First-principles data

O vacancy near the amorphous HfO2/amorphous In3GaZn2O8 interface, 2.8 Å into the amorphous In3GaZn2O8 from interface 2, total charge +1, reaction: H in the O vacancy → the vacancy + H on a nearby anion by hybrid DFT (HSE06) (remark: one path at one site in one model; the reactants have a lower arrangement; the products have a lower arrangement; not checked against measurements) -> reaction energy (final less initial state) 0.19 eV
near-interface oxygen vacancy in a-SiO2/a-InGaZnO4, structural model 2, 2.1 Å into the amorphous InGaZnO4 from interface 2, total charge +1, reaction: H in the O vacancy → the vacancy + H on a nearby anion by DFT (r2SCAN) (remark: one path at one site in one model; an end point may not be fully relaxed; may include a change elsewhere in the stack; the reactants have a lower arrangement; the end differs between HSE06 and r2SCAN; not checked against measurements) -> reaction energy (final less initial state) 0.39 eV
trivalent Si center back-bonded to two Si atoms and one O atom near the interface of Si(001)/SiO2/HfO2, 0.5 Å into the Si from interface 4, the lower (001) face of Si against SiO2, total charge 0, reaction: among the atoms of Si-H + HF, a step that breaks Si-H, O-H and Hf-F and forms Si-F, Hf-H and H-H by hybrid DFT (HSE06) (remark: one path at one site in one model; the start differs between HSE06 and r2SCAN; not checked against measurements) -> reaction energy (final less initial state) 0.51 eV
Ge3≡Ge• dangling bond near the HfO2/Ge(001) interface, 0.7 Å into the Ge from interface 2, the lower (001) face of Ge against HfO2, total charge 0, reaction: Ge• + H2 → Ge-H + H by DFT (r2SCAN) (remark: one path at one site in one model; the released atom ends up bonded, not free; an end point may not be fully relaxed; the path dips below its end; not checked against measurements) -> reaction energy (final less initial state) 0.31 eV